First-principles data

tetragonal MgCdSi2P4 in I-4, #82, zinc-on-cadmium substitution, substitution level 1/4 | DFT-PBEsol | substitution energy: -0.20 eV
rhombohedral Ta3Nb3Co7 in R3m, #160, tungsten-on-tantalum substitution (16-fold site), substitution level 1/12 | r2SCAN+SOC | substitution energy: 0.67 eV
cubic ScWF6 in Fm-3m, #225, niobium-on-tungsten substitution, substitution level 1/4 | PET-OMAD-S (machine-learned potential) | substitution energy: -3.48 eV
MgAu7Al2 in Fmmm, Li substituting for Au (11-fold site), 1 in 21 | DFT-r2SCAN | substitution energy: -0.24 eV
cubic Nb2MoCo in Fm-3m, #225, chromium-on-niobium substitution, substitution level 1/16 | PET-OMat-S (machine-learned potential) | substitution energy: 0.78 eV
monoclinic Ge7S2Se3Te2 in Cm, #8, arsenic-on-tellurium substitution (site 2 of 2), substitution level 1/6 | DFT-r2SCAN | substitution energy: 0.32 eV
orthorhombic LaGaO3 in Pnma, Ti substituting for La, 1 in 8 | PET-OMat-S (machine-learned potential) | substitution energy: 3.42 eV
rhombohedral Ga3AlN3P in R3m, #160, arsenic-on-nitrogen substitution, substitution level 1/12 | r2SCAN+D4 | substitution energy: 1.40 eV
triclinic Hg2Mo2O7 in P-1, #2, vanadium-on-molybdenum substitution (site 1 of 2), substitution level 1/8 | DFT-PBEsol | substitution energy: 0.81 eV
Ag6InSb in P4/mmm, Li substituting for Ag (next to 8 Ag, 2 In and 2 Sb), 1 in 24 | MACE-MPA-0 (machine-learned potential) | substitution energy: -0.76 eV
monoclinic Sc5As4Se in C2/m, #12, antimony-on-arsenic substitution (site 2 of 2), substitution level 1/12 | r2SCAN+SOC (remark: doubtful: it includes the strain energy of another functional's geometry) | substitution energy: 1.33 eV
ZnB4O7 in Cmcm, Ge substituting for B (site 1 of 2), 1 in 16 | DFT-HSE06 (remark: doubtful: it includes the strain energy of another functional's geometry) | substitution energy: 5.66 eV
monoclinic Cu2InSeS2 in Cc, #9, antimony-on-selenium substitution, substitution level 1/6 | BEEF-vdW (remark: doubtful: it includes the strain energy of another functional's geometry) | substitution energy: 0.99 eV
SrAu2ZnSn in I-4m2, Cu substituting for Zn, 1 in 5 | SevenNet-0 (machine-learned potential) | substitution energy: 0.35 eV
hexagonal CuRhGe in P-62m, #189, tin-on-germanium substitution (next to 6 Cu and 3 Rh), substitution level 1/9 | PET-MAD-S 1.6 (machine-learned potential) (remark: doubtful: it relaxed to a cell whose proportions differ from the given one's by over 8%) | substitution energy: 0.58 eV
Pt2Ge in P31m, Cd substituting for Pt (10-fold site), 1 in 18 | r2SCAN+SOC (remark: doubtful: it includes the strain energy of another functional's geometry) | substitution energy: 1.00 eV
tetradymite (Bi2Te2S), phosphorus-on-tellurium substitution, substitution level 1/14 | MACE-MPA-0+D3(BJ) (machine-learned potential) | substitution energy: 1.14 eV
tetragonal RuPt2NiAl4 in I4/mmm, #139, gold-on-nickel substitution, substitution level 1/4 | MACE-MPA-0 (machine-learned potential) | substitution energy: 0.78 eV
cubic Ta3Ir in Pm-3n, #223, platinum-on-iridium substitution, substitution level 1/8 | DFT-HSE06 (remark: doubtful: it includes the strain energy of another functional's geometry) | substitution energy: 0.33 eV
In6GaAs7 in I-4m2, Pb substituting for In (site 1 of 3), 1 in 12 | DFT (LDA) (remark: doubtful: it includes the strain energy of another functional's geometry) | substitution energy: 1.15 eV
Hg3Zn2Te5 in Cm, Cu substituting for Zn, 1 in 6 | PET-OMat-S (machine-learned potential) | substitution energy: 0.81 eV
orthorhombic Sr2Ta2O7 in Cmcm, #63, hydrogen-on-oxygen substitution (site 4 of 5), substitution level 1/28 | DFT-PBEsol | substitution energy: 4.87 eV
beta-MgMoO4 in C2/m, #12, zinc-on-magnesium substitution (site 2 of 2), substitution level 1/4 | DFT-HSE06 (remark: doubtful: it includes the strain energy of another functional's geometry) | substitution energy: 3.09 eV
SnGe3Se3Te in R3m, Cu substituting for Sn, 1 in 4 | PET-MAD-S 1.6 (machine-learned potential) | substitution energy: 0.26 eV
orthorhombic AgHg2BS4 in Pmn21, #31, gold-on-mercury substitution, substitution level 1/8 | DFT-PBEsol | substitution energy: 0.87 eV
α-GeTe, gold-on-germanium substitution, substitution level 1/16 | BEEF-vdW (remark: doubtful: it includes the strain energy of another functional's geometry) | substitution energy: 0.71 eV
cubic ZrZn3 in Pm-3m, #221, tantalum-on-zirconium substitution, substitution level 1/8 | DFT-PBEsol | substitution energy: 0.76 eV
monoclinic In2Ge2O7, silver-on-indium substitution, substitution level 1/6 | rVV10 (remark: doubtful: it includes the strain energy of another functional's geometry) | substitution energy: 5.07 eV
W in Im-3m, Pb substituting for W, 1 in 54 | SevenNet-0 (machine-learned potential) | substitution energy: 2.59 eV
monoclinic LaYNi2Ge4 in C2, #5, antimony-on-germanium substitution (site 1 of 4), substitution level 1/16 | BEEF-vdW (remark: doubtful: it includes the strain energy of another functional's geometry) | substitution energy: 0.39 eV
rhombohedral KNaSr2Cl6 in R3, #146, barium-on-potassium substitution, substitution level 1/4 | PET-OMat-S (machine-learned potential) | substitution energy: -0.56 eV
kesterite-type Cu2ZnGeTe4, iron-on-germanium substitution, substitution level 1/4 | PET-OMat-S (machine-learned potential) | substitution energy: 0.80 eV